{"compound": "ordered SrNiAs₀.₅P₀.₅", "space_group": "P-6m2", "method": "r²SCAN", "n(Ni 3d) per atom summed over filled states": 9.0, "band center ε_3d − EF of occupied Ni states [eV]": -1.47, "n(As 4s) per atom summed over filled states": 1.7, "band center ε_4s − EF of occupied As states [eV]": -11.01, "n(As 4p) per atom summed over filled states": 4.4, "band center ε_4p − EF of occupied As states [eV]": -3.03}